First-principles data

r2SCAN predicts that orthorhombic Ti$_{4}$Ag$_{3}$Au$_{5}$ (Imm2) has a cell volume per atom of 17.3 Å3/atom.